crystal; symmetry; system; theory; remark; result; lab value
IrSF; #156; -; PET-MAD-S 1.6+D3(BJ) (machine-learned potential); -; lowest Γ-point phonon frequency excluding acoustic modes (imaginary reported as negative) 231.2 1/cm; -
TiMoNi2Al4; #25; -; HSE; -; calculated band-gap energy 0.00 eV; -
TaRu4Al3; #123; -; HISS; -; bulk modulus 256 GPa; -
PbCdTe2; #160; -; rVV10; doubtful: it includes the strain energy of another functional's geometry; ΔEf -0.23 eV atom⁻¹; -
Zr2NiPd; #26; -; r²SCAN; -; ΔEf -0.54 eV atom⁻¹; -
MnPd; #123; -; GGA-PBEsol; not the ground state; "N(E) within ~0.2 eV of EF 0.481 states/eV per atom; average band velocity magnitude at EF 5.572 10⁵ m/s; electron spin polarization in an energy window around EF -39.90 %; maximum local spin moment 3.928 μ_B"; MnPd (CuAuI type, P4/mmm): ordered moment 4.4 μB (for Mn, 298 K, neutron diffraction)
Ag6SbPS6; #146; -; rSCAN; -; direction-averaged hole mass mh (harmonic mean) 0.575 m₀; -
C10CdMn2O10; #2; -; r2SCAN+rVV10; -; "crystal density 2.513 g/cm^3; average nearest-neighbour interatomic distance 1.268 Å; length of lattice vector a 6.045 Å; b-axis lattice constant 6.063 Å; lattice constant c 9.210 Å; average Cd-site bond length (2 nearest neighbors) 2.612 Å"; -
MoCo4Pt; #216; (001) in-plane biaxial strain of +2%; EAM (force field); -; "strain-induced change in total energy 7.363 meV/atom; mean in-plane stress (negative in compression) 4.543 GPa"; -
bismuth antimonate; #141; -; PET-MAD-S 1.6 (machine-learned potential); -; bulk modulus 109 GPa; -
monoclinic indium tantalate; -; -; r²SCAN; -; direction-averaged hole mass mh (harmonic mean) 2.002 m₀; -
Zr2NiSbP; P63/mmc; +3.6% biaxial strain in the (0001) plane, other dimensions held; r²SCAN; -; "N(E) within ~0.2 eV of EF 0.583 states/eV per atom; strain-induced change in total energy 42.00 meV/atom; mean in-plane stress (negative in compression) 9.452 GPa"; -